{"compound": "AlHfSr2O6", "space_group": "Fm-3m", "method": "r2SCAN-L", "electronic DOS in a window of about ±0.4 eV centered on the Fermi energy [states/eV per atom]": 0.497}
{"compound": "Cd3PbSe2Te2 (010)", "space_group": "Amm2", "system": "film 5.0 angstroms in thickness", "method": "GGA-PBEsol", "specific surface energy [J m-2]": 0.32}
{"compound": "CuF3", "space_group": "R-3c", "system": "Cd substituting for Cu, 1 in 8", "method": "r2SCAN meta-GGA", "lattice constant a [angstrom]": 4.977, "cell parameter along the c axis [angstrom]": 13.41, "mean distance between the dopant and its 6 nearest neighbours [angstrom]": 2.159, "atomic volume change ΔΩ/Ω0 [%]": 1.746}
{"compound": "NiPt3Pd8Tl4", "space_group": "I4/mmm", "method": "SOGGA", "total magnetic moment per atom [μ_B/atom]": 0.03}